When an Ir_2 cluster adsorbed on the α-cristobalite SiO$_2$(101) surface at a coverage of 4.9 single silanols/nm² (most stable configuration found, no reaction with the surface) is calculated with rev-vdW-DF2 (remark: the same calculation in r2SCAN+rVV10 missed its lab check; may include a change of the surface itself; rests on an intact structure that is metastable against reacting with the surface), the E$_b$/n relative to isolated adatoms (positive = attractive) is 1.56 eV and the ΔE for detaching one adatom to infinite separation on the surface is 3.12 eV.
When a 6-atom Ir cluster on TiN(111), with a full layer of O in the places of the next N (lowest form found, unreacted with the surface) is calculated with RPBE (remark: the same calculation in r2SCAN+rVV10 missed its lab check; rests on an intact structure that is metastable against reacting with the surface; an idealized termination), the E$_b$/n relative to isolated adatoms (positive = attractive) is 3.08 eV, the ΔE for detaching one adatom to infinite separation on the surface is 4.40 eV and the fragmentation energy into adsorbed clusters of 3 and 3 atoms is 5.30 eV.
When Ti_6/Si(100)-p(2×2), clean, asymmetric dimers (most stable configuration found, no reaction with the surface) is calculated with rev-vdW-DF2 (remark: the same calculation in r2SCAN+rVV10 missed its lab check; an atom lies within the surface; a larger cell may hold a lower, longer shape; rests on an intact structure that is metastable against reacting with the surface; the flat form isn't level), the E$_b$/n relative to isolated adatoms (positive = attractive) is -0.10 eV, the ΔE for detaching one adatom to infinite separation on the surface is -0.16 eV, the energy per atom relative to the bulk metal is 0.07 eV, the cohesive energy per atom of the adsorbed cluster, including its bonding to the surface, vs. free atoms (positive = bound) is 5.31 eV, the fragmentation energy into adsorbed clusters of 4 and 2 atoms is 0.48 eV and the fragmentation energy into adsorbed clusters of 3 and 3 atoms is 0.58 eV.